Simulation summary

With r2SCAN+rVV10, we obtain for a neutral Vac_I center in mixed-valence perovskite CsAuI3 (I-rich) a formation energy of 1.05 eV.
Calculations on YFe10Si2 [Immm] with r2SCAN meta-GGA yield a net magnetic moment of 1.86 μB per atom. As measured, YFe10Si2 (ThMn12 type, I4/mmm) has a saturation moment per atom of 1.082 μB (77 K).
With r2SCAN+rVV10, we obtain for Hf4RhCu [P4/mmm] a bulk modulus of 144 GPa.
With r2SCAN+rVV10, we obtain for CaLa2SnN [P4/mmm] a shear modulus of 48 GPa and a Young's modulus of 118 GPa.
Calculations on ordered Mg0.8Zn0.2Se [P21] with r2SCAN+rVV10 yield a volume of 25.3 Å³ per atom.
Calculations on the (311) surface plane of MgSc2S4 thiospinel with r2SCAN meta-GGA yield a surface energy of 0.81 J/m².
Calculations on the (11-20) surface of PdPtBi2 [P-3m1] with r2SCAN meta-GGA yield an adsorption energy of whole H2S in r2SCAN of -0.33 eV.
With r2SCAN meta-GGA, we obtain for the (01-12) surface of L11 NiCu [R-3m] (remark: on (01−12), N next to Ni, H to Cu and Ni) an energy of NH3's fragments side by side in r2SCAN of -1.04 eV.